First-principles data

a-InGaZnO4 (cooling rate 3 K/ps), O atom (bonded to 2 In, 1 Ga and 1 Zn; 2.51 Å from the defect) at interstitial H (charge -1; as a hydroxyl; nearest metals Zn at 2.3 Å, Ga at 2.3 Å, In at 2.5 Å, Ga at 2.8 Å and In at 2.8 Å) by HSE06 on r2SCAN geometries (remark: such values missed their lab check; a learned potential made the glass; it may ionize in a larger cell; metals trap two of the electrons, and in HSE06 such forms are almost never as stable as charge +1; the sign means little, as η is near 1) → quadrupole coupling C_Q of ¹⁷O 3.00 MHz